## NiAs(10-10) (P63/mmc) on Bi2TeO5(100) (Aem2)
r²SCAN+rVV10 results
remark: this method failed a lab check: work of separation
interface separation energy: 0.351 J m-2

## Rh(111) on Y2SiO5(−111)
r²SCAN+rVV10 results
interfacial spacing d: 2.07 Å